NaInHfF6 (P312) by r²SCAN0+SOC -> calculated band gap Eg 6.18 eV
TiFe3Al2 (P4/mmm) by HSE06 -> calculated band gap Eg 0.00 eV